{"formula": "Mg₂SnSiN₄", "sg": "No. 82", "case": "(100) surface plane, 9.4-Å-thick slab", "xc": "r2SCAN+D3(BJ)", "remark": "doubtful: it includes the strain energy of another functional's geometry", "surface energy [J/m^2]": 3.33}
{"formula": "TiSiO₄", "sg": "No. 30", "case": "V_{O}⁰ center (next to 1 Si and 2 Ti), 24-atom supercell, elemental reference states", "xc": "DFT-r2SCAN", "remark": "doubtful: it includes the strain energy of another functional's geometry", "E_f [eV]": 6.16}